compound  space group  theory  result
rhombohedral NaSn₂Sb₂  R-3m  r2SCAN+rVV10  plasma frequency 2.99 eV; rms Fermi velocity 4.71 ×10⁵ m/s; resistivity times mean free path 28.3 ×10⁻¹⁶ Ω m²; lowest plasma frequency 2.46 eV; highest plasma frequency 3.22 eV; resistivity times mean free path along best axis 26.0 ×10⁻¹⁶ Ω m²
La2BiNiO6  P21/c  r2SCAN+U  volume 14.0 Å³/atom
La2Sn3Bi3  Pmmm  r2SCAN+rVV10  interband ε2 (3 eV) 14; interband ε2 (5 eV) 6.1
hexagonal Ti₂NiPtAl₂  P-6m2  r2SCAN  volume 14.7 Å³/atom
trigonal Ba₃YIn₂O₆  P-3m1  r2SCAN  mean Bader basin volume (Ba) 25.3 Å³; mean Bader basin volume (Y) 11.7 Å³; mean Bader basin volume (In) 26.2 Å³; mean Bader basin volume (O) 15.3 Å³
orthorhombic Ca₃Ni₂Sn₃  Cmcm  r2SCAN  shear modulus 29.9 GPa; Young's modulus 77.0 GPa; Poisson ratio 0.29; density 5.30 g/cm³; hydrostatic bulk modulus 59.1 GPa; universal anisotropy index 0.12
trigonal NaCoFeF₆  P-31c  r2SCAN+U  Neel temperature 5.9 K; mean field temperature 10 K; Curie Weiss temperature 7.7 K; magnon bandwidth 2.8 meV; fastest magnon speed 0.12 km/s; slowest magnon speed 0.07 km/s
monoclinic plutonium tetrabromide  C2/c  r2SCAN+rVV10  calculated least direct gap 0.69 eV; calculated band gap with spin-orbit coupling 0.74 eV
monoclinic Ca₃Au₄Al₂  C2/m  r2SCAN  mean Bader basin volume (Ca) 13.9 Å³; mean Bader basin volume (Au) 33.8 Å³; mean Bader basin volume (Al) 11.1 Å³
Fr2RbHg2F7  I4/mmm  r2SCAN  distance to the next valence band 0.00 eV
trigonal Rb₃TmNb₂O₈  P-3m1  r2SCAN  nearest neighbours (Nb–O) 1.79 Å; nearest neighbours (Tm–O) 2.23 Å; nearest neighbours (Rb–O) 2.66 Å
orthorhombic SrPd₂Ge  Pnma  r2SCAN  colour CIELAB (L*) 75; colour CIELAB (a*) -3; colour CIELAB (b*) 2; colour CIELAB (C*) 4
cubic Ba₂Ca₆Pt  Fm-3m  r2SCAN  states at the Fermi level 0.75 per eV per atom
monoclinic KSnVTe₄  Pm  r2SCAN+rVV10  energy of formation -0.55 eV/atom
orthorhombic PtInGa  Pnma  r2SCAN  absorption of a small sphere in water (400 to 700 nm) 27 μm²/μm³; absorption of a small sphere in water (700 to 1350 nm) 2.1 μm²/μm³
triclinic MgRh₄Zn₇  P-1  r2SCAN  plasma frequency 3.46 eV; rms Fermi velocity 4.61 ×10⁵ m/s; resistivity times mean free path 20.2 ×10⁻¹⁶ Ω m²; lowest plasma frequency 3.18 eV; highest plasma frequency 3.69 eV; resistivity times mean free path along best axis 18.7 ×10⁻¹⁶ Ω m²